harmonic transition-state theory on r²SCAN+rVV10//rev-vdW-DF2 gives the reaction IrCp(CO)2* → Ir(CO)2* + (Cp)* on Ir(111) precovered with 3.7 NH per nm² (1.61 nm² cell) (remark: the same calculation in rev-vdW-DF2 missed its lab check on clean surfaces' barriers; an adsorbate's ring lies on the surface, and has nearly left its metal; the layer has a lower arrangement that the search missed; the search may have missed a lower arrangement of the layer; may be too fast, as any rise to the separated fragments isn't counted) a log₁₀ of the forward rate constant kf (s⁻¹) at 200 °C of 8.7, a log₁₀ of the forward rate constant kf (s⁻¹) at 300 °C of 9.6 and a log₁₀ of the forward rate constant kf (s⁻¹) at 400 °C of 10.3.